First-principles data

At the r2SCAN+D3(BJ) level, an atomically thin sheet of Pt2S3Se in C2/m (2-layer) shows a theoretical VBM–CBM gap of 1.17 eV.

According to DFT-r2SCAN, a neutral Bi vacancy (next to 1 As and 6 S) in Bi3AsS3 in P21/m (28-atom cell) has a mean outward NN displacement Δr around the defect of 0.072 angstrom and a largest displacement of a host atom of 0.352 angstrom.

According to DFT (LDA), substitutional Si on the B site (SiB) (next to 1 As and 3 P) in B7P2As3Sb2 in R3m (1-in-28 replacement) (remark: doubtful: it includes the strain energy of another functional's geometry) has a ΔE_sub of 1.04 eV.

At the DFT-HSE06 level, a slab cut parallel to the (001) plane of Sc3Ir2Ga4 intermetallic (~14 Å thick, indexed on the ordered crystal's axes) shows a DOS within ~0.2 eV of EF of 0.419 states/eV per atom.